Simulation summary

[DFT-LDA] Ga6Te3Se2S, sheet (remark: doubtful: it includes the strain energy of another functional's geometry): mixing energy relative to isostructural Ga2TeSe and Ga2TeS sheets = -2.172 meV atom⁻¹
[GGA-PBEsol] Ga6Te3SeS2, free-standing 2D crystal (remark: doubtful: it includes the strain energy of another functional's geometry): mixing energy relative to isostructural Ga2TeSe and Ga2TeS sheets = -1.760 meV atom⁻¹